DFT results

Task: estimate the DFT-r2SCAN result for a Zn atom (bonded to 4 O; 2.45 Å from the defect) at interstitial H (charge -1; as a hydroxyl; nearest metals Zn at 2.5 Å, Zn at 2.6 Å, Zn at 3.0 Å, Ga at 3.0 Å and Zn at 3.2 Å) in non-crystalline Ga-Zn oxide of metal composition Ga:Zn = 1:1 (remark: such values missed their lab check; a learned potential made the glass; metals trap two of the electrons).
Answer: quadrupole coupling C_Q of ⁶⁷Zn -23.6 MHz and field-gradient asymmetry η 0.70

Q: What does HSE06 on r²SCAN geometries give for a Zn atom (bonded to 4 O at 1.91 to 2.01 Å) (the lower in coupling of 2 such) in amorphous oxide with a metal composition of In:Ga:Zn = 5:1:6 (defect-free, quenched sample 7) (remark: such values missed their lab check; a learned potential made the glass)?
A: The quadrupole coupling C_Q of ⁶⁷Zn is 18.9 MHz.

Task: estimate the DFT-r2SCAN result for a Zn atom (neighbours O at 1.89, 1.92 and 1.97 Å; nearest metal Zn at 2.82 Å; 2.06 Å from the defect) at an O vacancy (charge +2; the missing O was bonded to 4 Zn; nearest metals Zn at 2.1 Å, Zn at 2.4 Å, Zn at 2.6 Å, Zn at 3.0 Å and Ga at 3.2 Å) in amorphous Ga-Zn oxide (Ga:Zn = 1:5) (remark: such values missed their lab check; a learned potential made the glass; includes a lasting rearrangement of the glass).
Answer: quadrupole coupling C_Q of ⁶⁷Zn 50.7 MHz and field-gradient asymmetry η 0.21

Task: estimate the DFT-r2SCAN result for a Zn atom (bonded to 4 O at 1.96 to 2.10 Å) in amorphous In-Ga-Zn oxide (In:Ga:Zn = 1:1:4) (defect-free, quenched sample 5) (remark: such values missed their lab check; a learned potential made the glass).
Answer: quadrupole coupling C_Q of ⁶⁷Zn 23.0 MHz and field-gradient asymmetry η 0.52